Compound & Space group & Case & Theory & Result \\
\hline
HgZnSeTe & P3m1 & -1.5% biaxial strain parallel to (11$\bar{2}$0) & PET-OMat-S (machine-learned potential) & cell volume per atom 30 Å^3/atom \\
GaS & - & isolated sheet & DFT-LDA & lowest ω$_{opt}$(Γ) (< 0 if imaginary) 69.45 cm⁻¹ \\
Pb$_{2}$ZrTiSe$_{6}$ & Cm & - & GGA-PBEsol & volumetric mass density 6.232 g/cm3; average nearest-neighbour interatomic distance 2.537 Å; unit-cell parameter a 10.56 Å; cell length b 10.09 Å; lattice parameter c 5.137 Å; angle between the a and c axes of the conventional cell 90.78 deg \\
Ba$_{2}$BiTaO$_{6}$ & R$\bar{3}$ & +1.6% biaxial (0001) strain at constant perpendicular cell length & r²SCAN & electron effective mass m* 0.52 m₀ \\
Sn$_{5}$C$_{3}$Ge$_{2}$ & P3m1 & - & PET-MAD-S 1.6 (machine-learned potential) & cell volume per atom 21 Å^3/atom \\
Hf$_{3}$S$_{5}$Te & - & isolated sheet, biaxial strain ε$_{∥}$ = +1.5% & GGA-PBE & E$_{vac}$ − E$_{CBM}$ 4.9 eV \\
GaBNAs & P3m1 & in the GaBNP lattice & PBE+D4 & lowest ω$_{opt}$(Γ) (< 0 if imaginary) 123.6 cm⁻¹ \\
zircon-type ThGeO$_{4}$ & - & under uniaxial strain of -3% in the [100] direction, other dimensions fixed & HSE & theoretical E$_{g}$ 5.8 eV \\